DFT-r2SCAN gives trimolybdenum silicide (Mo$_{3}$Si) in Pm-3n (Cr$_{3}$Si prototype, fully relaxed shear in the (001)[010] slip system) a bond distance r_Mo–Si (bond with the largest elongation, shear strain 17.5%) of 2.996 Å, a bond distance r_Mo–Si (bond with the largest elongation, shear strain 21%) of 3.068 Å, a bond distance r_Mo–Si (bond with the largest elongation, shear strain 24.5%) of 3.144 Å and a bond distance r_Mo–Si (bond with the largest elongation, shear strain 28%) of 3.220 Å.